Simulation summary

Si substituting for W at the tetragonal WSi2(110)/N-terminated TiN(111) coincidence interface, lowest-energy site, 1 antisite per 0.71 nm², 4:9 surface-cell coincidence, twist 0.2°, TiN strain 1.2% and 0.4% by DFT-r2SCAN (remark: an idealized interface, with no sites tried inside the TiN) -> nearest-neighbor Si-N distance from the antisite atom 1.83 Å, Bader charge of the antisite Si atom 2.06 e, volume of the Voronoi polyhedron around the Si antisite atom 11.8 Å3
Mo(110)-(2×1) with 0.5 ML of O in threefold hollow sites, Si atom (bonded to O and 3 C) of intact adsorbed SiMe3(OMe), coverage = 0.89/nm2 by PBEsol ΔSCF on r2SCAN+rVV10 geometries (remark: not checked against measurements; at best metastable, as a reacted form is lower; the hole is probably overscreened in this small cell) -> core-level Si 2p3/2 binding-energy shift (relative to Si bonded to O and 3 C in gaseous SiMe3(OMe), after adding the adsorbate-free surface's work function) 0.11 eV
bare monoclinic HfO2(-111), surface Hf atom (bonded to 6 O, and to 2 F of the adsorbate; 1.3 Å below the adsorbate-free surface's top heavy atom) beside the adsorbed product of the step MoF6 → MoF5* + F*, coverage 0.76 per nm² by r2SCAN+rVV10 (remark: the product may have lower forms) -> shortest Hf–O bond length 2.10 Å, distance from Hf to its farthest bonded O neighbor 2.23 Å, shortest Hf(surface)–F(adsorbate) bond length 2.08 Å, maximum Hf–F bond distance to the adsorbate 2.61 Å
bare (110)-oriented tungsten surface, surface W atom (bonded to 10 W, and to C and O of the adsorbate; 0.2 Å above the adsorbate-free surface's top heavy atom; one of 2 alike) beside reacted acetic acid (split into C2H4O (on W) and O (on W)), coverage = 0.88/nm2 by RPBE ΔSCF on r2SCAN+rVV10 geometries (remark: its lab check passed, but had no case like this; other products may be lower) -> E_B(W 4f7/2) (E_F = 0, calibrated to one experimental line) 31.41 eV, XPS chemical shift of W 4f7/2 from the substrate component 0.02 eV
gaseous Zr(OtBu), name: (tert-butoxo)zirconium by ωB97M-V without VV10//ωB97X-D3(BJ) (remark: not checked against measurements) -> static isotropic electronic polarizability α_iso 25.5 Å3
bare a-InGaZnO4 surface, C atom (bonded to 2 H, C and Zn, and to Zn of the surface) of intact adsorbed ZnEt2, coverage = 0.86/nm2 by HSE06 ΔSCF on r2SCAN+rVV10 geometries (remark: its lab check passed, but had no case like this; one small patch, and a learned potential made the glass; at best metastable, as a reacted form is lower) -> C 1s BE (vs. E_vac of the adsorbate-free surface, one-point calibration to experiment) 290.39 eV
bare Pnma-NiSi(010) (shortest cell edge along b), C atom (in C4H10AlO; bonded to 3 H and Al) of reacted AlMe2(OiPr) (split into C4H10AlO (on Ni and Si) and CH3 (on Si)), coverage = 0.44/nm2 by r2SCAN on r2SCAN+rVV10 geometries (remark: the thin slab distorts; the surface is metastable, as it has a lower form; other products may be lower) -> Bader atomic charge q(C) in the electronic ground state -0.71 e, Q_Bader of C (final state, incl. core-hole charge) -1.34 e, change in adsorbate Bader electron population from the ground state to the core-hole state (overestimates electron transfer) 0.48
(3-aminopropyl)triethoxysilane adsorbed on bare Cu(111), coverage 0.67 per nm², intact by vdW-DF2 (remark: the same calculation in r2SCAN+rVV10 missed its lab check) -> energy of adsorption, negative when adsorption is favorable -1.19 eV
clean TiSi2(001) with the C54 structure, reaction HfCp2Me2 → Hf(C5H5)2Me* + Me* (with further changes of bonds; HfCp2Me2 = bis(cyclopentadienyl)dimethylhafnium), slab cell with a surface area of 1.57 nm² by rev-vdW-DF2//r2SCAN+rVV10 (remark: not checked against measurements; other bonds change too; the slab has a lower form) -> final-state energy with products adsorbed, relative to reactants at infinite separation -1.19 eV
SiBrI + H channel of gas-phase SiHBrI dissociation by B2GP-PLYP-D3(BJ)//ωB97X-D3(BJ) (remark: not checked against measurements) -> bond dissociation energy at 0 K 2.05 eV
rock-salt AlN co-doped with 16.7 at.% Ca and 8.33 at.% Ta (cation basis), σ = 0, single SQS configuration, Al36Ca8Ta4N48 by DFT (LDA) (remark: the same calculation in HSE06 missed its lab check) -> computed VBM–CBM gap (counting any defect levels) 1.28 eV
reaction NH* → H* + N* on Si-terminated TiSi(210) (axes b < c < a) by r2SCAN+rVV10//rev-vdW-DF2 (remark: the same calculation in rev-vdW-DF2 missed its lab check) -> activation energy from the adsorbed reactant 1.65 eV
loss of one Br atom from adsorbed SiBrCH3 to the surface, forming SiCH3* and Br*, on Si-terminated TaSi2(10-12) by rev-vdW-DF2 (remark: not checked against measurements) -> reaction energy relative to isolated adsorbed species, without coadsorbate interactions -0.78 eV
bare AlN(10-10), C atom (bonded to 2 H and C, and to Al of the surface) of intact adsorbed C2H4, coverage 1.08 per nm² by r2SCAN ΔSCF on r2SCAN+rVV10 geometries (remark: its lab check passed, but had no case like this) -> C 1s BE (vs. E_vac of the adsorbate-free surface, one-point calibration to experiment) 287.89 eV
one Hf atom on a free-standing octahedral (1T) SnS2 monolayer missing one S atom from its upper face by HSE06+rVV10 on r2SCAN+rVV10 geometries (remark: not checked against measurements; may not be converged; the highest hop lies on one face, not in the crossing; a lower state that displaces an atom of the sheet isn't counted) -> trans-sheet penetration energy barrier measured from the deepest adsorption or binding site 3.43 eV
SiF4 on the unhydroxylated, clean rutile SnO2(110) slab, coverage 0.78 per nm², reacted: split into SiF3 (on O and Sn) and F (on Sn), 1 Si-F bond opened by HSE06-D3//r2SCAN+rVV10 (remark: not checked against measurements; depends on the slab's thickness; other products may be lower) -> reactive adsorption energy relative to the gas-phase molecule (negative = exothermic) -2.16 eV